First-principles data

When Ta₅W [Cmmm] is calculated with HSEsol, the average volume per atom is 17.3 Å³ per atom.
When ordered Na₀.₅Li₁.₅BeTe₁.₅S₀.₅ [Cm] is calculated with HISS, the CBM effective mass is 0.72 m0.
We ran vdW-DF on MgV3N [Pm-3m] and found that its average volume per atom is 13.3 Å³ per atom.
We ran DFT-PBEsol on Cs₄TlCl₅ [I4] (remark: doubtful) and found that its direction-averaged hole mass mh (harmonic mean) is 2.020 m0.
When Ba₂CdBi₂ [Cmc2₁] is calculated with TASK, the theoretical Eg is 0.88 eV.
We ran DD-PBE0 on BAl4As4Sb [I-4m2] (+1.5% shear strain between [100] and [001]) and found that its theoretical Eg (direct) is 0.946 eV.
When LaFe₂Ge₂ [I4/mmm] is calculated with DFT-r2SCAN, the length of lattice vector a is 4.122 Å, the lattice parameter c is 10.11 Å, the density ρ is 7.657 g/cm^3, the mean NN distance is 2.510 Å, the min. Fe–1NN distance is 2.323 Å and the longest center-to-vertex distance in the Fe coordination polyhedron is 2.323 Å. In experiments on it, a = 4.11, c = 10.581 Å (CeAl2Ga2 type).
When MnRuRhGe [F4̄3m] is calculated with DFT-PBEsol, the length of lattice vector a is 5.960 Å, the density ρ is 10.40 g/cm^3 and the mean NN distance is 2.581 Å.
We ran DFT-PBEsol on ZnV₂O₆ [C2] (+1.5% biaxial strain in the (100) plane, other dimensions held) and found that its strain energy Es is 3.412 meV per atom and its average in-plane stress (tensile positive) is 2.699 GPa.
When ScCdNi4 [F-43m] (-2% uniaxial strain along [001]) is calculated with DFT-HSE06, the density of states within about 0.2 eV of the Fermi energy is 0.441 states/eV per atom, the strain energy Es is 2.197 meV per atom and the uniaxial stress σ (positive in tension) is -2.756 GPa.
When Ba₂CuO₂F [R3̄m] (-1% biaxial strain in the (0001) plane) is calculated with RS-DDH, the theoretical Eg is 4.92 eV.
We ran HISS on LiScSTe [P3m1] and found that its average volume per atom is 23.8 Å³ per atom.
We ran DFT-r2SCAN on Rb2CrBr4 [I4/mmm] (remark: without LO-TO splitting) and found that its highest phonon wavenumber at q = 0 (without LO–TO splitting) is 216 1/cm.
We ran PET-MAD-S 1.6 (machine-learned potential) on Y₂Ag₃AuIn₂ [P4̄m2] and found that its formation energy per atom is -0.51 eV atom⁻¹.
When In5AlN5As [P3m1] is calculated with PET-OMAD-S (machine-learned potential), the C44 is 17.52 GPa, the νH is 0.388, the Vickers hardness (empirical model) is 4.139 GPa, the vL (polycrystal) is 4.853 km s⁻¹, the S-wave velocity of the polycrystalline material is 2.076 km s⁻¹ and the θD^el is 275.9 K.
We ran DFT-PBEsol on Ag₂HgGeTe₄ [I4̄2m] and found that its lowest zone-centre optic mode frequency (negative when imaginary) is 23.07 1/cm, its κl,avg (300 K) is 1.191 W/(m·K), its phonon thermal conductivity κph in the plane normal to c at 300 K is 1.211 W/(m·K) and its orientation-averaged phonon thermal conductivity at 300 K for isotopically pure material is 1.199 W/(m·K).